Calculated properties

Task: estimate the HSE06 + SOC result for electron carriers in TaO(AsO4) in P4/n.
Answer: highest power factor over relaxation time (with a coefficient of at least 100 microvolt per K, 300 K) 5.3 ×10¹⁰ W/(m K² s)

Task: estimate the r2SCAN + SOC result for positive charge carriers (holes) in wurtzite BN.
Answer: highest power factor over relaxation time (with a coefficient of at least 100 microvolt per K, 600 K) 24 ×10¹⁰ W/(m K² s)

Q: What does r2SCAN + SOC give for electron carriers in BaSrCu2Se2F2 in P4mm?
A: The highest power factor over relaxation time (300 K) is 5.5 ×10¹⁰ W/(m K² s), the highest power factor over relaxation time (600 K) is 16 ×10¹⁰ W/(m K² s) and the highest power factor over relaxation time (900 K) is 27 ×10¹⁰ W/(m K² s).

Q: What does HSE06 + SOC give for electrons in CsRb2PdF5 in P4/mbm (remark: The electrons are so heavy that they may hop rather than move in bands, which the calculation assumes)?
A: The highest power factor over relaxation time (300 K) is 2.4 ×10¹⁰ W/(m K² s), the highest power factor over relaxation time (600 K) is 1.3 ×10¹⁰ W/(m K² s) and the highest power factor over relaxation time (900 K) is 0.89 ×10¹⁰ W/(m K² s).

Q: What does r2SCAN + SOC give for positive charge carriers (holes) in SrLaAuTe2Se in Cmcm (remark: The undoped crystal's own electrons and holes change the coefficient by 10 μV/K or more up to 10¹⁸ per cm³ at 900 K, and the second set's often at heavier doping and lower temperature too. Those values hang on the gap, and on giving electrons and holes the same relaxation time. r2SCAN usually makes a gap too narrow. HSE06 gives these bands a gap of 1.34 eV)?
A: The highest power factor over relaxation time (300 K) is 4.9 ×10¹⁰ W/(m K² s), the highest power factor over relaxation time (600 K) is 14 ×10¹⁰ W/(m K² s) and the highest power factor over relaxation time (900 K) is 24 ×10¹⁰ W/(m K² s).

Q: What does HSE06 + SOC give for electron carriers in CsAu3S2 in P-3m1?
A: The highest power factor over relaxation time (with a coefficient of at least 100 microvolt per K, 300 K) is 12 ×10¹⁰ W/(m K² s).

Task: estimate the HSE06 + SOC result for electron carriers in Zn4B6O12S in I-43m.
Answer: highest power factor over relaxation time (300 K) 2.9 ×10¹⁰ W/(m K² s), highest power factor over relaxation time (600 K) 8.0 ×10¹⁰ W/(m K² s) and highest power factor over relaxation time (900 K) 14 ×10¹⁰ W/(m K² s)

Task: estimate the r2SCAN + SOC result for positive charge carriers (holes) in RbAuBr3 in C2/m (remark: The undoped crystal's own electrons and holes change the coefficient by 10 μV/K or more up to 10¹⁹ per cm³ at 600 K and up to 10²⁰ at 900 K, and the second set's often at heavier doping and lower temperature too. Those values, of which some even have their sign reversed, hang on the gap, and on giving electrons and holes the same relaxation time. r2SCAN usually makes a gap too narrow. HSE06 gives these bands a gap of 0.76 eV).
Answer: highest power factor over relaxation time (300 K) 15 ×10¹⁰ W/(m K² s), highest power factor over relaxation time (600 K) 36 ×10¹⁰ W/(m K² s) and highest power factor over relaxation time (900 K) 47 ×10¹⁰ W/(m K² s)